| Compound | Symmetry | Functional | Calculated onset–gap separation (E_onset − E_gap) [eV] | Energy at which direct absorption first reaches 10 per micrometre [eV] | Direct absorption coefficient at 589 nm [per μm] | Ideal PCE at 0.5 μm absorber thickness (direct transitions only) [%] |
|---|---|---|---|---|---|---|
| TlFeO3 | No. 62 | r2SCAN+U shifted to the HSE06 gap | 0.78 | 2.82 | 0.40 | 11.6 |
| NaBa3FeO6 | No. 167 | r2SCAN+U shifted to the HSE06 gap | 0.05 | 2.76 | 0.00 | 9.0 |
| NpTaO4 | No. 13 | r2SCAN shifted to the HSE06 gap | 0.09 | 2.32 | 0.00 | 16.7 |
| Sr5Cr3O12Cl | No. 173 | r2SCAN+U shifted to the HSE06 gap | 0.02 | 4.79 | 0.00 | 9.9 |
| CeBi2MnO6 | No. 146 | r2SCAN+U shifted to the HSE06 gap | 0.16 | 3.05 | 0.00 | 8.5 |
| AlTa4Te6Se2 | No. 44 | r2SCAN+rVV10 shifted to the HSE06 gap | 0.44 | 1.19 | 22 | 16.4 |
| CuMn2O4 | No. 74 | r2SCAN+U shifted to the HSE06 gap | 0.50 | 2.56 | 3.6 | 15.7 |
| SrLaCuTe2S | No. 63 | r2SCAN+rVV10 shifted to the HSE06 gap | 0.67 | 2.83 | 2.4 | 14.5 |
| Zr2Se3S | Pmn21 | r2SCAN+rVV10 shifted to the HSE06 gap | 0.64 | 1.98 | 14 | 19.8 |
| C18H14BrNO2 | No. 2 | r2SCAN+rVV10 shifted to the HSE06 gap | 0.03 | 3.16 | 0.00 | 4.1 |
| Sr3Ge2As4 | C2/c | r2SCAN+rVV10 shifted to the HSE06 gap | 0.45 | 1.97 | 17 | 20.7 |
| Fr5AuO2Te | P4/mmm | r2SCAN+rVV10 shifted to the HSE06 gap | 1.07 | 3.33 | 0.023 | 6.0 |